DFT results

We ran DFT (r2SCAN) on rhombohedral LuMo$_{6}$S$_{8}$ [R$\bar{3}$] and found that its planar-surface α$_{s}$ is 60 %, its localised surface plasmon Q factor (−ε$_{1}$/ε$_{2}$) for 633 nm light is 0.00, its optical reflectivity at a wavelength of 633 nm is 47 %, its visible light transmittance of a film 10 nm thick is 24 %, its polarization-dependent reflectance difference (633 nm) is 5 points and its middle principal plasma frequency normalised by the highest is 0.45. When orthorhombic Lu$_{2}$CoBe$_{2}$B$_{6}$ [Cmmm] is calculated with DFT (r2SCAN), the planar-surface α$_{s}$ is 45 %, the localised surface plasmon Q factor (−ε$_{1}$/ε$_{2}$) for 633 nm light is 0.11 and the optical reflectivity at a wavelength of 633 nm is 52 %.